GaAuTeSe in I2₁2₁2₁, No. 24 was studied in HSE06 hybrid DFT (remark: doubtful: the cell and its end members may not have kept one structure), where its enthalpy of mixing ΔH_mix from the I-42d end members AuGaTe₂ and AuGaSe₂ equals 15.81 meV/atom.
Au2Ga2TeSe3 in C2 was studied in PET-OMat-S (machine-learned potential) (remark: doubtful: the cell and its end members may not have kept one structure), where its enthalpy of mixing ΔH_mix from the I-42d end members AuGaTe₂ and AuGaSe₂ equals 4.102 meV/atom.